Calculated properties

compound & symmetry & system & method & DOS near E$_{F}$ (about ±0.2 eV) [states/eV per atom] & Fermi velocity averaged over the Fermi surface [10⁵ m/s] \\
\hline
PdNbGe & P$\bar{6}$m2 & cell parameters taken from HfPdGe & WC & 0.742 & 2.864 \\